DFT results

BaInGa2 (Pnma); DFT-r2SCAN; 4s-projected electron count per Ga site in the occupied bands: 1.2; barycentre of the filled part of the Ga 4s band referenced to the Fermi energy: -6.16 eV; 4p-projected electron count per Ga site in the occupied bands: 2.5; barycentre of the filled part of the Ga 4p band referenced to the Fermi energy: -2.52 eV
Nd3Cu3Sb4 (I-43d); DFT-r2SCAN; 5p-projected electron count per Sb site in the occupied bands: 3.8; VBM-referenced center of mass of the occupied Sb 5p partial DOS: -2.64 eV
Hf5TaSi4 (P4/m); DFT-r2SCAN; 5d-projected electron count per Hf site in the occupied bands: 3.2; barycentre of the filled part of the Hf 5d band referenced to the Fermi energy: -2.18 eV; 5d-projected electron count per Ta site in the occupied bands: 4.1; barycentre of the filled part of the Ta 5d band referenced to the Fermi energy: -1.76 eV; 3p-projected electron count per Si site in the occupied bands: 2.9; barycentre of the filled part of the Si 3p band referenced to the Fermi energy: -3.42 eV
La2ON (P-3m1); DFT-r2SCAN; 5d-projected electron count per La site in the occupied bands: 1.5; barycentre of the filled part of the La 5d band referenced to the Fermi energy: -3.01 eV; 4f-projected electron count per La site in the occupied bands: 0.2; barycentre of the filled part of the La 4f band referenced to the Fermi energy: -2.97 eV; 2p-projected electron count per O site in the occupied bands: 4.8; barycentre of the filled part of the O 2p band referenced to the Fermi energy: -4.92 eV
TaVMo2 (P4/mmm); DFT-r2SCAN; 5d-projected electron count per Ta site in the occupied bands: 3.9; barycentre of the filled part of the Ta 5d band referenced to the Fermi energy: -2.18 eV; 3d-projected electron count per V site in the occupied bands: 3.8; barycentre of the filled part of the V 3d band referenced to the Fermi energy: -1.49 eV; 4d-projected electron count per Mo site in the occupied bands: 5.3; barycentre of the filled part of the Mo 4d band referenced to the Fermi energy: -2.05 eV
Ti4InPN2 (P-6m2); DFT-r2SCAN; 3d-projected electron count per Ti site in the occupied bands: 2.7; barycentre of the filled part of the Ti 3d band referenced to the Fermi energy: -2.83 eV; 5s-projected electron count per In site in the occupied bands: 1.1; barycentre of the filled part of the In 5s band referenced to the Fermi energy: -5.97 eV; 5p-projected electron count per In site in the occupied bands: 2.3; barycentre of the filled part of the In 5p band referenced to the Fermi energy: -3.26 eV
SrMg4Cu (Pmma); DFT-r2SCAN; 3d-projected electron count per Cu site in the occupied bands: 9.9; barycentre of the filled part of the Cu 3d band referenced to the Fermi energy: -3.16 eV
tantalum oxynitride (I4_1md); DFT-r2SCAN; 5d-projected electron count per Ta site in the occupied bands: 2.4; VBM-referenced center of mass of the occupied Ta 5d partial DOS: -3.84 eV; 2p-projected electron count per O site in the occupied bands: 4.9; VBM-referenced center of mass of the occupied O 2p partial DOS: -3.71 eV; 2p-projected electron count per N site in the occupied bands: 4.1; VBM-referenced center of mass of the occupied N 2p partial DOS: -2.23 eV
Ba5SrAu3 (P2/m); DFT-r2SCAN; 5p-projected electron count per Ba site in the occupied bands: 6.0; barycentre of the filled part of the Ba 5p band referenced to the Fermi energy: -14.64 eV; 5d-projected electron count per Au site in the occupied bands: 9.9; barycentre of the filled part of the Au 5d band referenced to the Fermi energy: -4.89 eV
SrLaMnTiO6 (P2/c); r²SCAN+U; 5d-projected electron count per La site in the occupied bands: 1.1; barycentre of the filled part of the La 5d band referenced to the Fermi energy: -4.60 eV; 4f-projected electron count per La site in the occupied bands: 0.2; barycentre of the filled part of the La 4f band referenced to the Fermi energy: -3.66 eV; 3d-projected electron count per Mn site in the occupied bands: 4.9; barycentre of the filled part of the Mn 3d band referenced to the Fermi energy: -4.44 eV
LaPt2Al4 (Pnma); DFT-r2SCAN; 3p-projected electron count per Al site in the occupied bands: 2.1; barycentre of the filled part of the Al 3p band referenced to the Fermi energy: -3.63 eV
K2Ag2GeSe4 (Fddd); r²SCAN+rVV10; 4p-projected electron count per Ge site in the occupied bands: 2.3; 4p-projected electron count per Se site in the occupied bands: 4.8; VBM-referenced center of mass of the occupied Se 4p partial DOS: -2.14 eV
Rh4Zn2GaSn (P4/mmm); DFT-r2SCAN; 4p-projected electron count per Ga site in the occupied bands: 2.3; barycentre of the filled part of the Ga 4p band referenced to the Fermi energy: -4.18 eV; 5s-projected electron count per Sn site in the occupied bands: 1.3; barycentre of the filled part of the Sn 5s band referenced to the Fermi energy: -8.99 eV; 5p-projected electron count per Sn site in the occupied bands: 2.8; barycentre of the filled part of the Sn 5p band referenced to the Fermi energy: -4.70 eV
Cs5AsSe4Cl2 (Amm2); r²SCAN+rVV10; 5p-projected electron count per Cs site in the occupied bands: 6.0; VBM-referenced center of mass of the occupied Cs 5p partial DOS: -8.05 eV; 4s-projected electron count per As site in the occupied bands: 1.5; VBM-referenced center of mass of the occupied As 4s partial DOS: -12.16 eV; 4p-projected electron count per As site in the occupied bands: 2.8; 4p-projected electron count per Se site in the occupied bands: 4.8
BaPaTaS6 (P-31c); r²SCAN+rVV10; 5p-projected electron count per Ba site in the occupied bands: 6.0; VBM-referenced center of mass of the occupied Ba 5p partial DOS: -12.09 eV; 6d-projected electron count per Pa site in the occupied bands: 2.7; 5f-projected electron count per Pa site in the occupied bands: 1.7; VBM-referenced center of mass of the occupied Pa 5f partial DOS: -0.98 eV; 5d-projected electron count per Ta site in the occupied bands: 3.4
YZn2In (Pmma); DFT-r2SCAN; 4d-projected electron count per Y site in the occupied bands: 2.5; barycentre of the filled part of the Y 4d band referenced to the Fermi energy: -2.30 eV; 3d-projected electron count per Zn site in the occupied bands: 10; barycentre of the filled part of the Zn 3d band referenced to the Fermi energy: -7.99 eV; 5s-projected electron count per In site in the occupied bands: 1.3; barycentre of the filled part of the In 5s band referenced to the Fermi energy: -6.11 eV
K2Cu2ThSe4 (C2/m); r²SCAN+rVV10; 3p-projected electron count per K site in the occupied bands: 6.0; VBM-referenced center of mass of the occupied K 3p partial DOS: -14.45 eV; 3d-projected electron count per Cu site in the occupied bands: 9.8; VBM-referenced center of mass of the occupied Cu 3d partial DOS: -1.99 eV; 6d-projected electron count per Th site in the occupied bands: 2.4; 5f-projected electron count per Th site in the occupied bands: 0.7
Rh5Si2B (Pbam); DFT-r2SCAN; 4d-projected electron count per Rh site in the occupied bands: 8.3; barycentre of the filled part of the Rh 4d band referenced to the Fermi energy: -3.12 eV; 3p-projected electron count per Si site in the occupied bands: 2.5; barycentre of the filled part of the Si 3p band referenced to the Fermi energy: -5.00 eV; 2p-projected electron count per B site in the occupied bands: 2.3; barycentre of the filled part of the B 2p band referenced to the Fermi energy: -4.54 eV
Ca2LaTi2O7 (I4/mmm); r²SCAN+U; 5d-projected electron count per La site in the occupied bands: 1.1; barycentre of the filled part of the La 5d band referenced to the Fermi energy: -6.31 eV; 4f-projected electron count per La site in the occupied bands: 0.2; barycentre of the filled part of the La 4f band referenced to the Fermi energy: -4.97 eV; 3d-projected electron count per Ti site in the occupied bands: 2.1; barycentre of the filled part of the Ti 3d band referenced to the Fermi energy: -5.71 eV
HfTiC2 (R-3m); DFT-r2SCAN; 5d-projected electron count per Hf site in the occupied bands: 2.8; 3d-projected electron count per Ti site in the occupied bands: 2.6; barycentre of the filled part of the Ti 3d band referenced to the Fermi energy: -2.89 eV; 2p-projected electron count per C site in the occupied bands: 3.3; barycentre of the filled part of the C 2p band referenced to the Fermi energy: -2.92 eV
Cs3La2TbSe6 (C2/m); r²SCAN+rVV10; 5p-projected electron count per Cs site in the occupied bands: 6.0; VBM-referenced center of mass of the occupied Cs 5p partial DOS: -7.97 eV; 5d-projected electron count per La site in the occupied bands: 1.7; 4f-projected electron count per La site in the occupied bands: 0.2; VBM-referenced center of mass of the occupied La 4f partial DOS: -0.64 eV; 5d-projected electron count per Tb site in the occupied bands: 1.8
K3AlO3 (C2/m); DFT-r2SCAN; 3p-projected electron count per K site in the occupied bands: 6.0; VBM-referenced center of mass of the occupied K 3p partial DOS: -12.57 eV; 3p-projected electron count per Al site in the occupied bands: 0.7; VBM-referenced center of mass of the occupied Al 3p partial DOS: -2.17 eV; 2p-projected electron count per O site in the occupied bands: 5.3; VBM-referenced center of mass of the occupied O 2p partial DOS: -1.18 eV
La2MgZn3Ge4 (P-4m2); DFT-r2SCAN; 4s-projected electron count per Ge site in the occupied bands: 1.6; barycentre of the filled part of the Ge 4s band referenced to the Fermi energy: -9.07 eV; 4p-projected electron count per Ge site in the occupied bands: 3.5; barycentre of the filled part of the Ge 4p band referenced to the Fermi energy: -3.31 eV
CsFePaN3 (P2_1/m); DFT-r2SCAN; 5p-projected electron count per Cs site in the occupied bands: 5.9; VBM-referenced center of mass of the occupied Cs 5p partial DOS: -9.54 eV; 3d-projected electron count per Fe site in the occupied bands: 6.3; VBM-referenced center of mass of the occupied Fe 3d partial DOS: -3.07 eV; 6d-projected electron count per Pa site in the occupied bands: 1.9; VBM-referenced center of mass of the occupied Pa 6d partial DOS: -3.28 eV
Mn4Fe2Ga3 (P-3m1); DFT-r2SCAN; 3d-projected electron count per Mn site in the occupied bands: 5.7; barycentre of the filled part of the Mn 3d band referenced to the Fermi energy: -2.66 eV; 3d-projected electron count per Fe site in the occupied bands: 6.8; barycentre of the filled part of the Fe 3d band referenced to the Fermi energy: -2.39 eV; 4s-projected electron count per Ga site in the occupied bands: 1.2; barycentre of the filled part of the Ga 4s band referenced to the Fermi energy: -7.41 eV
CsTiVF6 (Imma); r²SCAN+U; 2p-projected electron count per F site in the occupied bands: 5.7; VBM-referenced center of mass of the occupied F 2p partial DOS: -6.90 eV
RbCuCdSe2 (Cmme); r²SCAN+rVV10; 4p-projected electron count per Se site in the occupied bands: 5.1; VBM-referenced center of mass of the occupied Se 4p partial DOS: -2.30 eV
Cu2Au8In (C2/m); DFT-r2SCAN; 3d-projected electron count per Cu site in the occupied bands: 9.8; barycentre of the filled part of the Cu 3d band referenced to the Fermi energy: -2.36 eV; 5d-projected electron count per Au site in the occupied bands: 9.7; barycentre of the filled part of the Au 5d band referenced to the Fermi energy: -4.58 eV; 5s-projected electron count per In site in the occupied bands: 1.4; barycentre of the filled part of the In 5s band referenced to the Fermi energy: -6.21 eV
SrZnOTe (Cmc21); DFT-r2SCAN; 3d-projected electron count per Zn site in the occupied bands: 9.9; VBM-referenced center of mass of the occupied Zn 3d partial DOS: -6.13 eV; 2p-projected electron count per O site in the occupied bands: 5.4; VBM-referenced center of mass of the occupied O 2p partial DOS: -2.74 eV; 5s-projected electron count per Te site in the occupied bands: 1.9; VBM-referenced center of mass of the occupied Te 5s partial DOS: -10.31 eV
Ce2CoNi2 (C2/m); DFT-r2SCAN; 3d-projected electron count per Ni site in the occupied bands: 8.7; barycentre of the filled part of the Ni 3d band referenced to the Fermi energy: -2.37 eV
CaZrGeO5 (C2/c); DFT-r2SCAN; 2p-projected electron count per O site in the occupied bands: 5.1; VBM-referenced center of mass of the occupied O 2p partial DOS: -1.92 eV
Zr2Cu4Zn5 (Fmmm); DFT-r2SCAN; 4d-projected electron count per Zr site in the occupied bands: 3.5; barycentre of the filled part of the Zr 4d band referenced to the Fermi energy: -2.06 eV; 3d-projected electron count per Cu site in the occupied bands: 9.7; barycentre of the filled part of the Cu 3d band referenced to the Fermi energy: -3.52 eV; 3d-projected electron count per Zn site in the occupied bands: 10; barycentre of the filled part of the Zn 3d band referenced to the Fermi energy: -7.59 eV